L12 AuCu3 (Pm-3m), Rh substituting for Cu, 8.33% Rh by HSE06 => density of states within about 0.4 eV of the Fermi level 0.240 states/eV per atom
cubic ZrIrCo$_{4}$ (F$\bar{4}$3m) by r2SCAN => density of states within about 0.4 eV of the Fermi level 0.989 states/eV per atom, spin polarisation near the Fermi level -54.30 %, largest spin moment on one atom 1.869 μB